monoclinic ordered Ga0.125Al0.875N (Cm), N-site P, ordered alloy, substitution at a 2a site surrounded by 3 aluminum and 1 gallium atoms, on average 1.91 Å away; DD-RSH-CAM; emission FWHM at 300 K for electron capture in charge state +1 0.55 eV
zinc blende AlP, Al-site Fe; HSE (remark: this method missed its lab check on levels); photoluminescence linewidth at 300 K for recombination of a valence-band hole with the defect in charge state -1 0.24 eV